First-principles data

When Li₂CdGeSe₂Te₂ (Fmm2, orthorhombic) (biaxially strained by +2% in the (010) plane) is calculated with HSE06, the strain along the (010) plane normal is -1.066 %.